Calculated properties

Au_Si in 3C-SiC (F-43m) (3C polytype, charge -2, spin 1/2, about Cs symmetry, nucleus: Si with 4 C at 1.84 to 1.91 Å, 1.84 Å from the atom with the most spin, mean of 2 alike) was studied in r2SCAN on HSE06 geometries (remark: the isotropic part lacks core polarization), where its ²⁹Si isotropic hyperfine coupling constant equals 17.2 MHz and its silicon-29 dipolar hyperfine coupling constant (A∥ − A_iso)/2 equals -0.20 MHz. The Pt_Si–Li_i complex in Si-I (charge 0, spin 1/2, about C1 symmetry, nucleus: Si with 1 Pt at 2.34 Å, 3 Si at 2.37 to 2.38 Å and 1 Li at 2.66 Å, 2.34 Å from the atom with the most spin) was studied in HSE06 (remark: the ground state is unsure; rough, as it's sensitive to the k-mesh; the isotropic part lacks core polarization), where its ²⁹Si isotropic hyperfine coupling constant equals 26.0 MHz and its silicon-29 dipolar hyperfine coupling constant (A∥ − A_iso)/2 equals 1.36 MHz.